Mn5Si3-type Nb<sub>5</sub>Si<sub>3</sub>, W-for-Si substitution (WSi), sublattice concentration 1/12 | DFT-r2SCAN | substitutional energy: 2.96 eV
ordered Hf<sub>0.8</sub>Zr<sub>0.2</sub>S<sub>2</sub> (space group P-3m1, trigonal), In-for-Hf substitution (InHf) (site 2 of 2), sublattice concentration 1/12 | rVV10 | substitutional energy: 4.53 eV
Al5 Ti1 (space group C2/m, monoclinic), In-for-Al substitution (InAl) (site 1 of 3), sublattice concentration 1/30 | DFT-PBEsol | substitutional energy: 0.68 eV
Bi8 Pd3 Pt1 (space group R-3, rhombohedral), Cd-for-Bi substitution (CdBi) (next to 1 Bi and 3 Pd), sublattice concentration 1/16 | r2SCAN+SOC (remark: doubtful: it includes the strain energy of another functional's geometry) | substitutional energy: 0.34 eV
gahnite (ZnAl<sub>2</sub>O<sub>4</sub>), Se-for-O substitution (SeO), sublattice concentration 1/16 | DFT-r2SCAN | substitutional energy: 6.56 eV
Al1 Pt3 (space group I4/mcm, tetragonal), Fe-for-Al substitution (FeAl), sublattice concentration 1/8 | DFT-r2SCAN | substitutional energy: 1.97 eV
Au6 Pd5 (space group C2/m, monoclinic), Cu-for-Pd substitution (CuPd) (next to 6 Au and 6 Pd), sublattice concentration 1/15 | optPBE-vdW (remark: doubtful: it includes the strain energy of another functional's geometry) | substitutional energy: -0.13 eV
Ga1 In2 P2 Sb1 (space group Cm, monoclinic), Zn-for-In substitution (ZnIn) (next to 3 P and 1 Sb), sublattice concentration 1/12 | N12 | substitutional energy: -0.02 eV
Ga2 Mn1 O4 (space group I-4, tetragonal), Sn-for-Ga substitution (SnGa) (site 2 of 2), sublattice concentration 1/10 | DFT-HSE06 (remark: doubtful: it includes the strain energy of another functional's geometry) | substitutional energy: 2.93 eV
BiBr (space group P-1), Pb substituting for Bi (site 1 of 4), 1 in 16 | HSE06+D3(BJ) (remark: doubtful: it includes the strain energy of another functional's geometry) | substitutional energy: 0.00 eV
Si2 Y1 (space group P6/mmm, hexagonal), Bi-for-Si substitution (BiSi), sublattice concentration 1/16 | PET-OMat-S (machine-learned potential) | substitutional energy: 1.95 eV
Hf2Zr7 (space group P-62m), Ta substituting for Zr (11-fold site), 1 in 21 | optPBE-vdW (remark: doubtful: it includes the strain energy of another functional's geometry) | substitutional energy: 0.50 eV
Ba1 C1 F1 (space group C2/m, monoclinic), P-for-C substitution (PC), sublattice concentration 1/8 | r2SCAN+D4 | substitutional energy: 1.07 eV
Al2 Ta1 (space group Pnma, orthorhombic), Mn-for-Ta substitution (MnTa), sublattice concentration 1/8 | DFT-HSE06 | substitutional energy: 0.80 eV
cubic perovskite KNiF<sub>3</sub>, Tl-for-K substitution (TlK), sublattice concentration 1/6 | DFT-PBEsol | substitutional energy: 2.48 eV
Cu1 Se2 Y1 (space group P2<sub>1</sub>/c, monoclinic), Hf-for-Y substitution (HfY), sublattice concentration 1/8 | MS1 (remark: doubtful: it includes the strain energy of another functional's geometry) | substitutional energy: 2.93 eV
Pb4SeTe3 (space group Pmmm), Bi substituting for Pb (site 2 of 3), 1 in 16 | DFT-HSE06 (remark: doubtful) | substitutional energy: 1.03 eV
eta-Ti<sub>4</sub>Cu<sub>2</sub>O, Ta-for-Cu substitution (TaCu), sublattice concentration 1/8 | DFT-r2SCAN | substitutional energy: 1.22 eV
Al5 As1 N4 (space group Cm, monoclinic), In-for-Al substitution (InAl) (next to 4 N), sublattice concentration 1/15 | DFT-PBEsol | substitutional energy: 2.87 eV
Fe3Ge (space group Fm-3m), Cd substituting for Fe (next to 8 Fe), 1 in 24 | DFT-r2SCAN (remark: doubtful: it includes the strain energy of another functional's geometry) | substitutional energy: 2.61 eV
Al5 Ga2 P7 (space group R3m, rhombohedral), Si-for-P substitution (SiP) (site 5 of 7), sublattice concentration 1/21 | DFT (LDA) (remark: doubtful: it includes the strain energy of another functional's geometry) | substitutional energy: 2.64 eV
famatinite-type In<sub>0.25</sub>Ga<sub>0.75</sub>P, Ge-for-In substitution (GeIn), sublattice concentration 1/4 | DFT-HSE06 (remark: doubtful: it includes the strain energy of another functional's geometry) | substitutional energy: 1.57 eV
ordered BaZr<sub>0.5</sub>Ti<sub>0.5</sub>O<sub>3</sub> (space group Fm-3m, cubic), Sb-for-Ti substitution (SbTi), sublattice concentration 1/4 | BEEF-vdW | substitutional energy: 6.05 eV
Ga5 P3 Se3 (space group Pm, monoclinic), S-for-Se substitution (SSe) (2-fold site), sublattice concentration 1/9 | DFT-PBEsol | substitutional energy: -0.22 eV